monoclinic hafnium dioxide (space group P2₁/c), La_Hf-Cuᵢ associate, M_tot = 1 μ_B at q = +1, M_tot = 0 μ_B at q = 0; HISS (remark: one vibration describes it poorly; the host also self-traps holes; such values missed their lab check); PL band width W(0 K) for hole capture by the 0 state 0.48 eV